Calculated properties

At the RPBE//r2SCAN+rVV10 level, the etch step (*O)SiF3 + CH3F(g) → *OCH3 + SiF4(g) (CH3F breaking the last Si-O back bond; once the site has reacted with 2 HF) on a-SiO₂ with 4.1 F atoms/nm² (initial d(Si-F) = 1.56, 1.57, 1.57 Å and d(Si-O) = 1.60 Å at the reacting Si, 1.60 Å bond broken, cell area 1.45 nm²) (remark: not checked against measurements; one patch of a glass that a learned potential made; one site of one small amorphous model; the surface is metastable, as it has a lower form) shows a pre-reaction adsorption energy (negative = favorable) of -0.16 eV, a net energy change from isolated reactants to isolated products of -0.34 eV, a relative energy of the adsorbed product state (separated reactants = 0) of 0.27 eV and a desorption energy of the gas-phase product of -0.61 eV. At the HSE06 on r2SCAN+rVV10 geometries level, an unsupported 6-cation-layer HfO₂ (001) slab cleaved from the tetragonal P42/nmc phase (indexed using lattice parameters 3.6, 3.6 and 5.2 Å, applied biaxial strain of +3%, nothing adsorbed) (remark: not checked against measurements; it may have no barrier to the lower form; only metastable; the k-mesh can miss a band edge) shows a mean IE of the two faces of 8.12 eV, an electron affinity E_vac − EC (avg. of both sides) of 2.61 eV and a calculated band gap Eg (counting any surface states) of 5.5 eV. According to rev-vdW-DF2, TiN(100) with Si in place of one Ti atom 0.2 Å below the surface (remark: this method missed its lab check on pure metals; reference state: run without spin, though it may be magnetic) has a solute segregation energy (zero at the corresponding site 4.2 Å deep, negative where this site is more stable) of -0.29 eV. At the LC-ωPBE level, a Si dangling bond (backed by three Si, a centre of the Pb family) near the interface of structural model 2 of the Si(001)/SiO₂ interface (1.2 Å into the Si from interface 2, total charge 0, reaction: Si• + H2 → Si-H + H) (remark: one path at one site in one model; the same calculation in HSE06 missed its lab check) shows a ΔE of reaction, isolated reactants to isolated products of 1.01 eV. At the DFT-r2SCAN level, a Ga atom (with a share of the trapped electrons; neighbours O at 1.94, 1.94 and 2.23 Å; H at 1.76 Å; nearest metal Ga at 2.50 Å; 1.74 Å from the defect) at an O vacancy with one H 3.0 Å away (charge -1; as H on metal; the missing O was bonded to 2 Ga and 2 Zn; the metals nearest to the vacant site are Ga at 1.1 Å, Ga at 1.7 Å, Zn at 2.5 Å, Ga at 3.2 Å and Zn at 3.4 Å) in amorphous Ga-Zn oxide (Ga:Zn = 2:1) (remark: not checked against measurements; a learned potential made the glass; metals trap two of the electrons; includes a lasting rearrangement of the glass; without the cell's charged background, about 0.2 eV higher per unit of positive charge; with the core hole its sign may differ) shows an initial-state Ga 1s core-level binding energy shift relative to the Ga average in the defect-free film of 0.17 eV and an initial-state ΔBE(Ga 1s) vs. the same atom without the defect of 0.35 eV. At the r2SCAN+rVV10 level, a W atom (bonded to 5 Cl, and to 4 Al of the surface) of intact adsorbed WCl5 on bare Al(111) (coverage 0.91 per nm²) (remark: may be in another magnetic state) shows a W-Cl bond length (min) of 2.36 angstrom, a largest bonded W–Cl distance of 2.59 angstrom, a length of the shortest bond from tungsten to surface aluminum of 2.59 angstrom, a W-Al bond length to surface (max) of 3.08 angstrom and a height h above the top non-H atom of the adsorbate-free slab of 2.3 angstrom. At the PBEsol on rescaled r2SCAN geometries level, an unsupported (112) film with a thickness of 0.66 nm, made of niobium phosphide [I4₁md, No. 109] (thickness: 6 atomic layers, non-equivalent faces, top termination: Nb, top-side adsorbate: Cl (ordered, 3.4 atoms/nm²), T = 300 K, J ∥ [111̄]) (remark: not checked against measurements; functionals differ widely on its moments) shows a ballistic electrical conductance per unit transverse length of 2.37 G₀/nm, a ballistic conductance per unit cross-sectional area of 0.282 ×10¹⁵ S/m², a (G_bal/A)/(G_bal/A)_bulk of 7.34, an electrical conductivity normalized to the bulk value for the same constant relaxation time of 4.01 and a fraction of the adsorbate-free film's ballistic conductance along the same lattice direction of 0.696. According to r2SCAN+rVV10, the reaction Si-H + HCl → Si-Cl + H2 of one molecule with one Si-H bond in amorphous Si₄₆N₃₂C₂₆H₂₈ (SiCN:H, [H] = 21 at.%) (at one 1.5 Å bond picked as typical, with the attacked Si bonded to H at 1.50, C at 1.78, C at 1.82 and C at 1.97 Å, and the leaving H to 1 Si, in the product) (remark: the glass is a bond-switching model) has a net charge on the attacked Si by Bader partitioning of 2.81 e and a partial charge (Bader) on the molecule's Cl of -0.78 e. According to transition-state theory on RPBE//r2SCAN+rVV10, the reaction O-InMe2* → O-In(CH2)* + CH4 (hydrogen transfer between ligands; following O-H* + InMe3 → O-InMe2* + CH4; the grafted In is bonded to one O and one OH of the surface) on hydroxylated bixbyite In₂O₃(111), OH_br density = 3.4 nm⁻² (br = bridging) (cell cross-section 1.78 nm² parallel to the surface) (remark: not checked against measurements; a spin crossing wasn't calculated; charge probably enters the slab's conduction band, so it's sensitive to the k-mesh and method; this method's largest rise lies between other states) has a log₁₀ of the first-order rate constant for barrier crossing at 100 °C, in s⁻¹ of -9.2, a log₁₀ of the first-order rate constant for barrier crossing at 200 °C, in s⁻¹ of -4.5, a log₁₀ of the first-order rate constant for barrier crossing at 300 °C, in s⁻¹ of -1.4 and a log₁₀ of the first-order rate constant for barrier crossing at 400 °C, in s⁻¹ of 0.8. According to PBEsol at r2SCAN's lattice, N on O's site next to a vacancy of Sc in cubic Sc2O3 [Ia-3] (charge -3, C1 symmetry) (remark: the defect has a further local mode, which wasn't calculated) has a mean separation of the defect's nitrogen atom from 3 neighbouring scandium atoms of 2.093 angstrom. According to r2SCAN+rVV10, the band of the antisymmetric C-H stretch of CH3 bonded to N (the higher in wavenumber of 2 such; one mode per cell) at the reacting site before the step N-Hf(NH2)(NEtMe)2* + NH3 → N-Hf(NH2)2(NEtMe)* + HNEtMe (earlier: Hf(NEtMe)4 binds at N-H and loses NEtMe as HNEtMe, then NH3 replaces the grafted group's NEtMe with NH2, releasing HNEtMe) on β-Si₃N₄(0001) (NH₂: 6.0 nm⁻², NH: 6.0 nm⁻²) (cell covering 1.5 square nanometres) (remark: such values missed their lab check in r2SCAN+rVV10) has a ν̃_harm of 3063 cm⁻¹, a 0→1 transition wavenumber (Morse oscillator estimate) of 2923 cm⁻¹ and a harmonic vibrational frequency upon H-to-D isotopic substitution of 2264 cm⁻¹. At the DD-RSH-CAM level, Ba on Hf's site in HfZrO4 [P21] (an ordered alloy) (remark: this charge state isn't settled) shows a nearest-neighbour distance dNN of Ba (neighbour: O), charge +4 of 2.42 angstrom, a Ba dopant offset from the lattice site at q = +4 of 0.58 angstrom, a nearest-neighbour distance dNN of Ba (neighbour: O), charge +1 of 2.45 angstrom, a Ba dopant offset from the lattice site at q = +1 of 0.40 angstrom, a nearest-neighbour distance dNN of Ba (neighbour: O), charge 0 of 2.45 angstrom and a Ba dopant offset from the lattice site at q = 0 of 0.44 angstrom.